Computed values

[GGA-PBEsol] orthorhombic RbKAl2F8 (rubidium potassium aluminum fluoride) [Cmmm, no. 65]: average distance from Rb to its 8 nearest neighbors = 2.881 Å